Simulation summary

[HSE] Ba3Ti2Ta2O12 in Pn-3m: average volume per atom = 13.3 Å3/atom
[r2SCAN+rVV10] Mg2Cd3Se5 in I-4m2, #119: bulk elastic modulus = 53 GPa